Calculated properties

formula  case  functional  remark  net Bader charge of the reacting Cu atom at the TS [e]  net Bader charge of the reacting Si atom at the TS [e]
clean copper (111) surface  reaction [C6H6N]* + Si(NCO)4 → NCO* + [C6H6N]Si(NCO)3 at a full inhibitor layer of aniline (bound by aniline → C6H6N* + ½ H2; 5.4 per nm²), less one molecule per cell,, 1.48 nm² supercell  r²SCAN+rVV10  an inhibitor lifts off the surface, over an unknown barrier; an unconfirmed saddle; its electronic state is in doubt  -0.03  3.29